Simulation summary

With DFT (r2SCAN), we obtain for Si: silicon with 3 O added, structure 657cde an energy from the start of -0.35 eV.